Computed values

* interstitial hydrogen just below the ruthenium (10-10) surface, hydrogen overlayer of 10.1 atoms/nm² (7 per cell), most loosely bound atom at its most stable interstitial site within a depth of 2.15 Å, others left adsorbed: rev-vdW-DF2 H height above the topmost atoms of the clean surface -1.33 Å, r(H–nearest Ru) 1.83 Å, shortest distance from this hydrogen atom to another hydrogen atom of the layer 3.20 Å, partial charge on H from Bader analysis -0.15 e
* amorphous InGaZnO4 with a low mass density of 5.53 g cm⁻³, H atom (neighbours Zn at 1.75 Å (which has 3 O), Zn at 1.77 Å (3 O); nearest O at 2.56 and 2.71 Å) at an O vacancy with one H 2.1 Å away (charge 0; as H on metal; the missing O was bonded to 2 In and 1 Zn; the metals nearest to the vacant site are In at 2.1 Å, In at 2.1 Å, Zn at 2.4 Å, Zn at 3.6 Å and Zn at 3.6 Å): LAK on r²SCAN geometries (remark: a learned potential made the glass; the structure isn't a minimum in HSE06; it may ionize in a larger cell; this form is never the stable one in HSE06) Ns↑ − Ns↓ in the atom's PAW sphere 0.017 electrons
* orthorhombic LiRh3 (Imm2, #44), monocrystalline, zero surface specularity, mean over crystallographic orientations: r²SCAN with spin–orbit coupling + a Boltzmann size-effect model (remark: not checked against measurements; its bulk resistivity comes from a calculation that missed its lab check) 295 K resistivity of a 5 nm-thick film 21.3 μΩ·cm, 295 K resistivity of a 10 nm-thick film 17.3 μΩ·cm, 295 K resistivity of a 20 nm-thick film 15.2 μΩ·cm, 295 K resistivity of a 50 nm-thick film 14.1 μΩ·cm
* the gas-phase abstraction Rh(Me-amd)(CO)2 + F → Rh(CH3NC(CH2)NCH3)(CO)2 + HF, Me-amd: N,N'-dimethylacetamidinate: ωB97X-D3(BJ) length of the reacting C–H bond in the first reactant 1.10 Å, BO_Mayer(C–H) of the reacting bond in reactant 1 0.94, Hirshfeld charge of Rh in the first reactant 0.22 e, Hirshfeld partial charge on C at the reaction center of the first reactant -0.10 e
* cubic InAl3P4 (P-43m, #215), B_{P}, chemically ordered alloy: hybrid DFT (HSE06) (remark: the host's gap may be too narrow) (0/-) CTL above the VBM 0.61 eV, (0/-) CTL below the CBM 1.79 eV, (-/2-) CTL above the VBM 1.16 eV, (-/2-) CTL below the CBM 1.24 eV
* alpha-Al2O3 (R-3c), Ca on Al's site next to Cl on O's site, charge +1, spin 1/2, about C1 symmetry, nucleus: O with 4 Al at 1.87 to 2.22 Å and 1 O at 2.09 Å, with the most spin: DD-PBE0 on HSE06 geometries isotropic ¹⁷O hyperfine constant A_iso -70.9 MHz, uniaxial hyperfine constant b of the oxygen-17 nucleus (A∥ = a + 2b) -89.2 MHz, nuclear quadrupole coupling constant of ¹⁷O -9.17 MHz, spin-up minus spin-down electron count in the atom's Voronoi cell 0.541 electrons
* amorphous Ga-Zn oxide (Ga:Zn = 1:5), Zn atom (bonded to 3 O; to 4 O without the defect; 1.78 Å from the defect) at an O vacancy (charge 0; the missing O was bonded to 1 Ga and 2 Zn; nearest metals Ga at 1.5 Å, Zn at 1.5 Å, Zn at 1.8 Å, Ga at 3.1 Å and Zn at 3.2 Å): HSE06 on r²SCAN geometries (remark: such values missed their lab check; a learned potential made the glass) ⁶⁷Zn NMR quadrupolar coupling parameter C_Q 18.0 MHz
* HCHO* → HCO* + H* on Rh(111) at a MeCp precoverage of 1.9 nm⁻², slab cell with a surface area of 1.57 nm²: rev-vdW-DF2 r(C···H) of the scissile bond in the transition structure 1.39 Å, imaginary frequency of the transition state (magnitude, rigid slab) 381 cm^-1, net adsorbate charge at the transition state from Bader analysis -0.50 e, zero-point vibrational energy correction to the forward reaction barrier -0.13 eV
* α-cristobalite SiO2(101) with 4.9 single silanols per nm², C atom (in C9H17N2O3Zr; bonded to H, O and 2 C; one of 2 alike) of the adsorbed product of the step O-Zr(C5H5)(NMe2)2* + O3 → O-Zr(NMe2)2(C5H5O3)* (earlier: ZrCp(NMe2)3 binds at O-H and loses NMe2 as HNMe2), coverage 0.61 per nm²: r²SCAN ΔSCF on r²SCAN+rVV10 geometries (remark: its lab check passed, but had no case like this; the product may have lower forms) C 1s core-level binding energy (CLBE, from the surface's pre-adsorption vacuum level, aligned to one measured peak) 292.40 eV
* Ga2SeTe2 quintuple layer of α-In2Se3 type (Te-Ga-Se-Ga-Te from the top), relaxed from a polar start, tetrahedral metal below and octahedral metal above: HSE06 on r²SCAN+rVV10 geometries (remark: not checked against measurements; the polar form has no barrier to reversal; another form is lower than the polar one) vacuum-aligned VBM at Γ (upper-side vacuum) -5.855 eV, conduction band minimum at M relative to the top vacuum level -4.622 eV
* amorphous multicomponent oxide with In, Ga and Zn cations in a mole ratio of 2:3:1, In atom (bonded to 6 O; 2.76 Å from the defect) at interstitial H (charge +1; as a hydroxyl; nearest metals Ga at 2.4 Å, Ga at 2.5 Å, Ga at 2.6 Å, In at 2.8 Å and Zn at 2.8 Å): DFT (r2SCAN) (remark: such values missed their lab check, which had only other elements; a learned potential made the glass) nuclear quadrupole interaction constant C_Q(¹¹⁵In) -243 MHz, quadrupolar asymmetry parameter ηQ 0.65
* Hf-doped 2H-MoS2 (P63/mmc) with 4.17% of Mo sites substituted (7.7×10²⁰ cm⁻³), layered bulk crystal, periodic neutral dopants, pristine r2SCAN+rVV10 cell, no SOC: HSE06 on r²SCAN+rVV10 geometries (remark: not checked against measurements) calculated band gap of the pristine host 1.489 eV, calculated doped-supercell band gap (filled to empty bands, sampled k-points) 0.320 eV
* Ge(100)-(2×1), with one Br on each dimer atom, etch step (*Ge)2(*GeBr)GeBr + H2O(g) → (*Ge)2(*GeBr)Ge(OH) + HBr(g) (H2O replacing Br), 1.28 nm² cell: rev-vdW-DF2//r²SCAN+rVV10 (remark: not checked against measurements) reactant adsorption energy (negative if bound) -0.46 eV, ΔE (separated reactants → separated products) 0.72 eV, relative energy of the adsorbed product state (separated reactants = 0) 0.43 eV, desorption energy E_des of the volatile product 0.29 eV
* O vacancy with added F near the interface of amorphous Al2O3 on SnO(001), depth in a-Al2O3 = 1.1 Å, relative to interface 1: TASK (remark: one site in one model; one charge is only metastable; includes a wider rearrangement of the stack; the same calculation in HSE06 missed its lab check) +1/0 trap level above the SnO valence band edge 1.81 eV, 0/-1 trap level above the SnO valence band edge -1.54 eV
* homogeneous gas-phase protolytic reaction between AlH(CH3)2 and CH3SH producing Al(CH3S)(CH3)2 and H2: ωB97X-D3(BJ) reaction entropy change ΔS at 298 K and a pressure of 1 bar -42.3 J/(mol K), ΔZPE of reaction -7.2 kJ/mol
* an extra H atom in amorphous Ti47N33O20, in one cell, at the highest saddle of the easiest endless path, with nearby atoms O 1.24, N 1.37, Ti 2.08, Ti 2.33 Å away, without zero-point energy: DFT (r2SCAN) (remark: not checked against measurements; for H in metallic glasses such barriers are mostly above the measured ones; a learned potential made the glass) activation energy for permeation per atom relative to H2 gas 1.42 eV, Ea,diff 1.89 eV
* 4H-SiC, vacancy on the carbon sublattice complexed with vanadium on the silicon site, 4H polytype, charge +1, spin 1, on the hexagonal site of C and the hexagonal site of Si, about C3v symmetry, nucleus: V with 3 C at 2.01 to 2.02 Å, part of the defect and with the most spin: DD-PBE0 on HSE06 geometries (remark: not checked against measurements) ⁵¹V quadrupolar coupling constant -2.52 MHz
* regular Al-O bond in the near-interface region of Al2O3 on the As-terminated (001) surface of In0.5Ga0.5As, 1.7 Å into the amorphous Al2O3 from interface 1, the upper As-terminated (001) face of In0.5Ga0.5As against Al2O3, total charge 0, reaction: Al-O + H2 → Al-H + H-O: hybrid DFT (HSE06) (remark: one path at one site in one model; may include a change elsewhere in the stack; not checked against measurements) energy of the initial state with respect to the neutral site plus free H2 0.84 eV, apparent activation energy relative to the separated neutral site and gas-phase H2 1.76 eV, EFS relative to neutral site + H2(g) 0.12 eV
* MgZnO2 (Pmc21) with Ce on 12.5% of the Zn sites (2.6×10²¹ cm⁻³), ordered alloy, periodic array of neutral dopants, at the undoped r2SCAN lattice, no spin-orbit coupling: DFT (r2SCAN) (remark: not checked against measurements; dopant states pin the Fermi level, so the carrier count is an estimate) mean energy of the lowest majority-spin Ce f level in the conduction band (above the valence band edge) 4.22 eV, bottom of the lowest majority-spin Ce f level in the conduction band (above the valence band edge) 3.57 eV, top of the lowest majority-spin Ce f level in the conduction band (above the valence band edge) 4.65 eV, filling of the lowest majority-spin Ce f level in the conduction band 49 %, share on Ce of the lowest majority-spin Ce f level in the conduction band 87 %
* short-circuited IrAl(001)/wz-Ga0.67Sc0.33N(0001)/IrAl(001) heterostructure with each electrode terminated by its Ir plane, abrupt-interface single-domain slab with 8 cation planes, minority cations forming ordered zigzag chains, film lattice imposed in plane on CsCl-type IrAl: LDA on r²SCAN+rVV10 geometries (remark: the same calculation in HSE06 missed its lab check) electron SBH at the interface on the tail side of the polarization vector 1.85 eV, electron barrier height for polarization directed toward the interface 1.67 eV, EF − EV at the interface that the polarisation points away from 1.24 eV, hole barrier height for polarization directed toward the interface 1.42 eV
* Si_C near the interface of SiO2 on polar 4H-SiC faces, structure model 3, in 4H-SiC at a depth of 0.7 Å from its Si-face (0001) interface with SiO2 (no. 1), 4 Si in the site's first shell: hybrid DFT (HSE06) (remark: one site in one model) total spin magnetic moment (q = +1) 1 μ_B, shortest bond distance from the Si atom, to a neighboring Si, charge state +1 2.205 Å, IAO-based partial atomic charge on Si at total charge +1 -0.18 e, max. Hirshfeld spin per atom (Si, q = +1) 0.21 μ_B
* Si3Ge (P-4m2) with Tl on 2.08% of the Si sites (7.5×10²⁰ cm⁻³), ordered alloy, periodic array of neutral dopants, site beside 2 Si and 2 Ge, at the undoped r2SCAN lattice, site symmetry mm2, no spin-orbit coupling: DFT (r2SCAN) (remark: the same calculation in HSE06 missed its lab check; another form is close in energy, and other methods may prefer it) c-axis optical mass m*_opt (undoped host, rigid bands, same hole concentration) 0.343 m_0, rigid-band basal-plane (⊥ c) hole optical mass of the dopant-free host at the same carrier concentration 0.344 m_0
* clean hexagonal La2O3(0001), surface O atom (bonded to 4 La; 1.1 Å below the adsorbate-free surface's top heavy atom) beside reacted SiHCl3 (split into Cl2HSi (on La and O) and Cl (on La)), coverage 0.83 × 10¹⁴ cm⁻²: PBEsol ΔSCF on r²SCAN+rVV10 geometries (remark: its lab check passed, but had no case like this; other products may be lower; a little less sure, as it converged slowly) O 1s core-level binding energy (CLBE, from the surface's pre-adsorption vacuum level, aligned to one measured peak) 533.24 eV
* rhombohedral Al5Mo (R-3c, #167), rearranged defect originating from C_Mo: DFT (r2SCAN) (remark: not checked against measurements; a host atom left its site as it relaxed) formation energy above that of the most favorable C site, at the Al-rich extreme where the formation energy of a native defect falls to zero 0.00 eV, formation energy above that of the most favorable C site, at the Mo-rich extreme where the formation energy of a native defect falls to zero 2.55 eV, formation energy relative to the most stable C site, at the midpoint of the chemical potential range 1.18 eV